First-principles data

We ran r2SCAN meta-GGA on rhombohedral FeCoNi$_{3}$ intermetallic (R3m, No. 160) and found that its transverse speed of sound in a polycrystal is 3.172 km/s and its elastic Debye temperature is 477.8 K.
When a P substitutional on O (1-fold site) in orthorhombic bismuth titanium oxide Bi$_{2}$TiO$_{5}$ (Cmc2$_{1}$, No. 36) (sublattice concentration 1/20) is calculated with r2SCAN meta-GGA, the substitution energy is 5.61 eV.
When Hg4Zn5CdS6Te4 (Cm) is calculated with HSE06 hybrid DFT (remark: doubtful: it includes the strain energy of another functional's geometry), the energy of mixing from Hg2Cd3S3Te2 and Hg2Zn3S3Te2 in the R3m structure is -1.639 meV/atom.
When Br substituting for O in O1-NiO2 (P-3m1) (8.33% Br) is calculated with PBEsol+SOC, the calculated widest gap near the Fermi level is 0.400 eV and the calculated gap between filled and empty levels is 0.000 eV.